NH2 on the clean rutile SnO2(110) surface, non-dissociative adsorption, θ = 0.78 nm⁻² by r2SCAN+rVV10 → top harmonic vibrational wavenumber of the adsorbate 3512 cm^-1